## KSrVO4 in Pnma, Pb substituting for Sr, 1 in 4
DFT (PBE) results
a: 7.546 Å
lattice parameter b: 5.955 Å
unit-cell parameter c: 10.10 Å
average distance from the impurity site to the 7 nearest atoms: 2.665 Å
volume change per atom: 0.691 %